Q: What does hybrid DFT (HSE06) give for In7AlAs8 (space group P-42m)?
A: The theoretical E_gap is 0.66 eV.

Q: What does DFT (PBEsol) give for cubic C1 Mg3 Te1 (space group Pm-3m) ((001) biaxial strain, ε = +0.8%)?
A: The theoretical E_gap is 0.67 eV.